Computed values

1. Ti₆PtAu (Pm-3, cubic), lattice parameters set to Ti₆PtIn values: r²SCAN resistivity ρ at 300 K 68.7 uOhm cm
2. HfCuRhIn (F-43m): r²SCAN resistivity ρ at 300 K 37.7 uOhm cm
3. LaHfNi₂Ge₂ (P-3m1, trigonal): GGA-PBEsol resistivity ρ at 300 K 44.7 uOhm cm
4. Hf₂V₃Ag (R-3m, rhombohedral): GGA-PBEsol (remark: doubtful) resistivity ρ at 300 K 82.1 uOhm cm
5. ScTi₂B₆ (P6/mmm, hexagonal), lattice parameters set to ScV₂B₆ values: GGA-PBEsol resistivity ρ at 300 K 4.8 uOhm cm
6. SrZnIn2Sn (I4mm): r²SCAN resistivity ρ at 300 K 34.7 uOhm cm
7. ScZrNi₄Ga₂ (P-6m2, hexagonal): r²SCAN resistivity ρ at 300 K 27.1 uOhm cm
8. Mo₄IrPt₃ (Amm2, orthorhombic): r²SCAN resistivity ρ at 300 K 16.4 uOhm cm
9. ZrHfMo (P3m1, trigonal): GGA-PBEsol resistivity ρ at 300 K 57.2 uOhm cm
10. ScNi4Ga (F-43m): GGA-PBEsol resistivity ρ at 300 K 47.6 uOhm cm
11. MgScPtAu (F-43m, cubic): r²SCAN (remark: doubtful: two programs disagree under PBEsol) resistivity ρ at 300 K 12.0 uOhm cm
12. LaPtIrGe₂ (I-4m2, tetragonal): GGA-PBEsol resistivity ρ at 300 K 40.9 uOhm cm
13. LaYPd₂ (Amm2, orthorhombic): GGA-PBEsol resistivity ρ at 300 K 21.1 uOhm cm
14. Nb₃Ru (Fm-3m, cubic): GGA-PBEsol resistivity ρ at 300 K 8.8 uOhm cm
15. W₅TaAl₂ (P-4m2, tetragonal): GGA-PBEsol resistivity ρ at 300 K 26.3 uOhm cm
16. Ta₂TiMo₃ (P4/mmm, tetragonal): r²SCAN resistivity ρ at 300 K 14.5 uOhm cm
17. SrCaAuCu (Amm2, orthorhombic): r²SCAN resistivity ρ at 300 K 16.8 uOhm cm
18. MgSr2Zn (Fm-3m): GGA-PBEsol resistivity ρ at 300 K 32.8 uOhm cm
19. Ca2PtAuN (P4/mmm): r²SCAN (remark: doubtful) resistivity ρ at 300 K 14.1 uOhm cm
20. MgLaPd₂Ge (I-4m2, tetragonal): r²SCAN resistivity ρ at 300 K 65.9 uOhm cm
21. HfScCu (P4/nmm, tetragonal): r²SCAN resistivity ρ at 300 K 63.1 uOhm cm
22. CuInPd (P21/m): GGA-PBEsol resistivity ρ at 300 K 6.2 uOhm cm
23. Zr₃In (P6₃/mmc, hexagonal), lattice parameters set to Ti₃In values: GGA-PBEsol resistivity ρ at 300 K 47.3 uOhm cm
24. HfGaSe (P4/nmm): r²SCAN resistivity ρ at 300 K 25.9 uOhm cm